1. orthorhombic Sc₃Te (space group Cmcm, no. 63), constrained to the Sc₃Se lattice: r²SCAN mean distance to the nearest neighbour 2.856 Å, mean distance from the Te site to its 8 nearest neighbours 2.863 Å
2. tetragonal Pt₂NbCd (space group P4/mmm, no. 123): r²SCAN density of states within about 0.2 eV of the Fermi level 0.384 states/eV per atom, mean Fermi velocity 6.500 10⁵ m/s
3. SnHfO3 (space group R3m), -3% biaxial strain in the (0001) plane: PBEsol calculated smallest direct gap 2.605 eV
4. orthorhombic Ta₄Ti₃ZrSi₄ (space group Amm2, no. 38): r²SCAN density 8.733 g/cm³, mean distance to the nearest neighbour 2.654 Å, lattice constant a 5.348 Å, lattice constant b 5.348 Å, lattice constant c 14.24 Å, mean distance from Zr to its 5 nearest neighbours 2.718 Å
5. hexagonal V₂WC₂Si (space group P6₃/mmc, no. 194): SCAN+rVV10 density of states within about 0.4 eV of the Fermi level 0.699 states/eV per atom
6. monoclinic Ag₅Ba₂SbSe₅S (space group Cm, no. 8): BEEF-vdW formation energy -0.72 eV per atom
7. half-Heusler PtScSb (space group F-43m, no. 216): PBEsol formation energy -1.19 eV per atom
8. chalcopyrite ZnSiSb₂: r²SCAN hole mass (harmonic mean over directions) 0.124 m_e, highest zone-centre vibration of the computed cell 341.3 cm⁻¹
9. tetragonal PtRuSc₂ (space group P4/mmm, no. 123), under biaxial strain of +3% in the (100) plane, other dimensions fixed: SOGGA (remark: doubtful) density of states within about 0.2 eV of the Fermi level 0.242 states/eV per atom, mean Fermi velocity 5.142 10⁵ m/s
10. Ba4PoTe3 (space group Pm-3m), +2.4% biaxial strain in the (001) plane: HSE06 calculated smallest direct gap 2.292 eV
11. rhombohedral AlCu₂La (space group R-3m, no. 166): RPA@r2SCAN formation energy -0.31 eV per atom
12. monoclinic HgAg₂Cl₂Br₂ (space group C2, no. 5): SCAN hole mass (harmonic mean over directions) 1.509 m_e